Calculated properties

formula	case	method	remark	length of the newly formed Ga–F bond in the product [Å]
clean In<sub>0.5</sub>Ga<sub>0.5</sub>As(110) surface	etch step *GaF + HF(g) → *GaF-F + H (on 1 As) (HF splitting its H-F bond; once the site has reacted with 1 HF), in-plane cell area of 1.46 nm²	r2SCAN+rVV10	the alloy is an ordered stand-in	1.88